reaction TaI5* + AlH2* → TaI4* + AlH2I* on the Al-terminated Al3Ta(110) surface by rev-vdW-DF2 (remark: this method missed its lab check; a lower minimum lies just before the saddle; further bonds break past the saddle) -> activation energy Ea (reference: reactants adsorbed separately) 0.01 eV
surface step CCH2CH2C* + O* → CCH2CHC* + OH* on the (0001) face of ruthenium by RPBE//rev-vdW-DF2 -> activation energy Ea (reference: reactants adsorbed separately) 1.66 eV
surface step CHCH2CCCHCHC* + O* → CHCHCCCHCHC* + OH* on the (211) face of iridium by optB88-vdW//rev-vdW-DF2 (remark: the same calculation in rev-vdW-DF2 missed its lab check) -> activation energy Ea (reference: reactants adsorbed separately) 0.94 eV
surface step CHCHC(O)CCHC* + O* → CCHC(O)CCHC* + OH* on the (110) face of molybdenum by r²SCAN+rVV10//rev-vdW-DF2 (remark: the same calculation in rev-vdW-DF2 missed its lab check) -> activation energy Ea (reference: reactants adsorbed separately) 1.61 eV
reaction Mo(OH)* + H* → Mo* + H2O* on Mo/N-terminated β-Mo2N(001) by rev-vdW-DF2 (remark: this method missed its lab check; the saddle is only one stage's, and another may be higher; a much lower path may exist; DFT didn't follow the whole path) -> activation energy Ea (reference: reactants adsorbed separately) 2.01 eV
conversion of adsorbed NH3 and adsorbed fluorine into adsorbed NH2 and adsorbed HF on N/Ti-terminated TiN(100) by RPBE//rev-vdW-DF2 (remark: freeing the products takes more than this barrier; a lower minimum lies just before the saddle; a reactant or product has no intact minimum) -> activation energy Ea (reference: reactants adsorbed separately) 1.77 eV
the reaction Al(CH3)3Cl* + WOCl3* → Al(CH3)2Cl* + WO(CH3)Cl3* on W(110) by r²SCAN+rVV10//rev-vdW-DF2 (remark: the same calculation in rev-vdW-DF2 missed its lab check; a bond is so stretched that an adsorbate may be little more than its pieces; the barrier may be far too high, as the path may not begin at the reactant's lowest pose; only an estimate, as no saddle converged; further bonds break past the saddle) -> activation energy Ea (reference: reactants adsorbed separately) 3.46 eV
reaction MoOCl4* + Si* → MoOCl3* + SiCl* on Si-terminated tetragonal MoSi2(112) precovered with 16.9 Si per nm², cell cross-section 1.24 nm^2 by r²SCAN+rVV10//rev-vdW-DF2 (remark: the same calculation in rev-vdW-DF2 missed its lab check on clean surfaces' barriers; the surface itself rearranges; the layer rearranges into a lower form than its reference; the layer has a lower arrangement that the search missed; the barrier may be too high, as the path starts above the reactants' lowest state; the barrier may be too low, as DFT didn't follow the whole path; DFT didn't follow the whole path) -> activation energy Ea (reference: reactants adsorbed separately) 1.22 eV
the reaction NiCl* + H* → Ni* + HCl* on Ni(111) by rev-vdW-DF2 (remark: this method missed its lab check; probably too high; only an estimate, as no saddle converged; the top lies below the separated reactants or products) -> activation energy Ea (reference: reactants adsorbed separately) 1.65 eV
reaction TiF4* + AlI3* → AlFI3* + TiF3* on the Al-terminated Al3Ti(110) surface by r²SCAN+rVV10//rev-vdW-DF2 (remark: the same calculation in rev-vdW-DF2 missed its lab check; only an estimate, as no saddle converged; further bonds break past the saddle) -> activation energy Ea (reference: reactants adsorbed separately) 2.60 eV
the reaction Ta(CH3)3Cl2* + H* → Ta(CH3)2Cl2* + CH4* on Si-terminated TaSi2(10-12) by rev-vdW-DF2 (remark: this method missed its lab check) -> activation energy Ea (reference: reactants adsorbed separately) 0.83 eV
TiF4* + SiI3* → TiF3* + SiFI3* on C54-TiSi2(111) (Si termination) by r²SCAN+rVV10//rev-vdW-DF2 (remark: the same calculation in rev-vdW-DF2 missed its lab check; DFT didn't follow the whole path; further bonds break past the saddle) -> activation energy Ea (reference: reactants adsorbed separately) 0.82 eV
reaction Co(tmeda)Cl2* + SiI3* → Co(tmeda)Cl* + SiClI3* on Co/Si-terminated CoSi(100), tmeda: tetramethylethylenediamine by rev-vdW-DF2 (remark: this method missed its lab check; close to its periodic image, so may depend on the cell's size; the barrier may be too low, as DFT didn't follow the whole path; the barrier may be far too high, as the path may not begin at the reactant's lowest pose) -> activation energy Ea (reference: reactants adsorbed separately) 1.88 eV
surface reaction Rh(CH2CHCH2)3(ads) + O(ads) → Rh(CH2CHCH2)2(ads) + CH2CHCH2O(ads) on Rh(111) bearing 10.2 preadsorbed O per nm², cell cross-section 1.57 nm^2 by rev-vdW-DF2 (remark: this method missed its lab check on clean surfaces' barriers; only an estimate, as no saddle converged) -> activation energy Ea (reference: reactants adsorbed separately) 1.09 eV
step Ti(CH3)2Cl2* + H* → Ti(CH3)Cl2* + CH4* on the Al-terminated γ-TiAl(110) surface by rev-vdW-DF2 (remark: this method missed its lab check) -> activation energy Ea (reference: reactants adsorbed separately) 1.46 eV
bimolecular surface step on Al/Ni-terminated NiAl(110) that takes Ni(tmeda)Cl2* + Al(C2H5)2* to Ni(tmeda)Cl* + Al(C2H5)2Cl*, tmeda: tetramethylethylenediamine by optB88-vdW//rev-vdW-DF2 (remark: the same calculation in rev-vdW-DF2 missed its lab check; further bonds break past the saddle) -> activation energy Ea (reference: reactants adsorbed separately) 0.11 eV
reaction Sc(Me-amd)Cp2* + H* → Sc(Me-amd)(Cp)* + CpH* on Al/Sc-terminated Al3Sc(111), Me-amd: N,N'-dimethylacetamidinate by rev-vdW-DF2 (remark: this method missed its lab check; the path may rise further; only an estimate, as no saddle converged) -> activation energy Ea (reference: reactants adsorbed separately) 1.45 eV
reaction Pt(CH3)2(cod)* + H* → Pt(CH3)(cod)* + CH4* on Si-terminated PtSi(011) (axes b < a < c), cod: 1,5-cyclooctadiene by optB88-vdW//rev-vdW-DF2 (remark: the same calculation in rev-vdW-DF2 missed its lab check) -> activation energy Ea (reference: reactants adsorbed separately) 0.90 eV